DFT results

crystal & space group & case & method & remark & result \\
\hline
Sc3O & P6322 & (11-20) surface, 13.9 Å film & DFT (r2SCAN) & - & mean distance to the nearest neighbour 2.190 Å; distance between the film's outermost nuclei 12.87 Å; shortest distance between two atoms 2.045 Å \\
NbCr$_2$Se$_6$ & C2/m, monoclinic & nanosheet, 2L & r²SCAN+rVV10 & - & mean distance to the nearest neighbour 2.507 Å; height between the outermost atoms 9.225 Å; mean spacing of the layers 6.015 Å \\
GaAlGe & - & (110) film, about 11 Å thick (on the ordered crystal's own axes), with Mg for the outermost Al & DFT (PBEsol) & - & mean distance to the nearest neighbour 2.657 Å; height between the outermost atoms 9.450 Å; distance from a replaced site to the nearest atom of the rest of the film 2.748 Å \\
CaMgLaAg & P4mm, tetragonal & (110)-oriented surface, 5.3 Å thick & DFT (r2SCAN) & - & mean distance to the nearest neighbour 3.100 Å; distance between the film's outermost nuclei 2.983 Å; shortest distance between two atoms 3.046 Å \\
Y$_2$Pd$_2$Cu$_3$ & C2/m, monoclinic & (110)-oriented surface, 7.7 Å thick & DFT (r2SCAN) & - & mean distance to the nearest neighbour 2.560 Å; distance between the film's outermost nuclei 6.290 Å; shortest distance between two atoms 2.415 Å \\
Sc3PtZn3Si2 & P-62m & (10-10) surface, 16.9 Å film & DFT (r2SCAN) & - & mean distance to the nearest neighbour 2.586 Å; distance between the film's outermost nuclei 15.82 Å; shortest distance between two atoms 2.498 Å \\
OsAl$_2$ & I4/mmm, tetragonal & (001)-oriented surface, 4.1 Å thick & DFT (r2SCAN) & - & mean distance to the nearest neighbour 2.596 Å; distance between the film's outermost nuclei 2.653 Å; shortest distance between two atoms 2.596 Å \\
MgCd$_2$Ga & Cmcm, orthorhombic & - & DFT (PBEsol) & doubtful & mean distance to the nearest neighbour 2.900 Å; lattice constant c 9.205 Å \\
TaW$_6$ & I4/mmm, tetragonal & (100)-oriented surface, 7.9 Å thick & DFT (r2SCAN) & - & mean distance to the nearest neighbour 2.653 Å; distance between the film's outermost nuclei 6.212 Å; shortest distance between two atoms 2.577 Å \\
BaCuSF & - & (100) film, about 8 Å thick, with Cl for the outermost F & DFT (PBEsol) & - & mean distance to the nearest neighbour 2.461 Å; height between the outermost atoms 8.035 Å; distance from a replaced site to the nearest atom of the rest of the film 2.946 Å \\
RuIr$_4$Co$_3$ & P4/mmm, tetragonal & (110)-oriented surface, 7.5 Å thick & DFT (r2SCAN) & doubtful & mean distance to the nearest neighbour 2.540 Å; distance between the film's outermost nuclei 5.596 Å; shortest distance between two atoms 2.526 Å \\
In2AsSb & I-42d & (110) surface, 13.4 Å film & DFT (r2SCAN) & - & mean distance to the nearest neighbour 2.685 Å; distance between the film's outermost nuclei 11.89 Å; shortest distance between two atoms 2.610 Å \\
AmCl$_3$ & P6$_3$/m, hexagonal & (10$\bar{1}$0)-oriented surface, 12.7 Å thick & DFT (PBEsol) & - & mean distance to the nearest neighbour 2.809 Å; distance between the film's outermost nuclei 11.62 Å; shortest distance between two atoms 2.754 Å \\
Zr$_5$Ga$_3$ & - & thin film exposing the (101) face, ~7 Å thick, outermost Ga replaced by Si & DFT (PBEsol) & - & mean distance to the nearest neighbour 2.731 Å; height between the outermost atoms 5.766 Å; distance from a replaced site to the nearest atom of the rest of the film 2.682 Å \\
CaLa2Zn & P4mm & (110) surface, 5.2 Å film & DFT (r2SCAN) & - & mean distance to the nearest neighbour 3.078 Å; distance between the film's outermost nuclei 2.916 Å; shortest distance between two atoms 3.024 Å \\
Mg$_2$Zn$_3$S$_4$Se & I$\bar{4}$m2, tetragonal & (100)-oriented surface, 7.8 Å thick & hybrid DFT (HSE06) & - & mean distance to the nearest neighbour 2.343 Å; distance between the film's outermost nuclei 6.630 Å; shortest distance between two atoms 2.284 Å \\